Computed values

transition-state theory on HSE06-D3(BJ)//r2SCAN+rVV10 predicts that the etch step (*O)3ZrF + HF(g) → (*O)2ZrF2···*OH (HF adding across the Zr-O back bond; Zr in place of the reacting Si atom) on hydroxylated α-cristobalite SiO₂(101) (4.9 OH/nm², single silanols) (simulation cell of 1.63 nm²) (remark: r2SCAN+rVV10 missed its lab check on barriers; a lower path may exist) has a log₁₀[r(1 Torr, 600 °C)/s⁻¹] for reaction from the gas phase (r per free site) of 4.6.